Computed values

G0W0@ωB97X-D3(BJ)//ωB97X-D3(BJ) gives gaseous Al(SiCl3)Cl2 (name: dichloro(trichlorosilyl)aluminium) (remark: not checked against measurements) a binding energy of the occupied level numbered 8 from the HOMO, degenerate sets counted once of 15.7 eV, a binding energy of the occupied level numbered 9 from the HOMO, degenerate sets counted once of 18.0 eV, a binding energy of the occupied level numbered 10 from the HOMO, degenerate sets counted once of 25.5 eV and a binding energy of the occupied level numbered 11 from the HOMO, degenerate sets counted once of 26.6 eV.